rev-vdW-DF2 gives Ir(CH2CHCH2)3 adsorbed on Ir(111) precovered with 5.0 CH3C per nm² (1.61 nm² cell) (remark: this method missed its lab check on clean surfaces; it binds differently on the clean surface) a change in adsorption energy from the clean surface (positive if weaker) of 0.73 eV.
HSE06 hybrid DFT gives F_i near the a-HfO2/a-InGa3Zn2O8 interface (5.4 Å deep in the amorphous InGa3Zn2O8 measured from interface #1, number of bonds: 1 to Ga for charge +1 e, 2 to Zn for charge -1 e) (remark: one site in one model) a net spin moment (charge state -1) of 0.00 μB, a length of the F atom's shortest bond, to Zn (charge state -1) of 1.985 Å and an intrinsic atomic orbital (IAO) charge of the F atom (charge state -1) of -0.71 e.